Computed values

Bi4Se4IBr2Cl (Cm) / LDA / bulk modulus: 23 GPa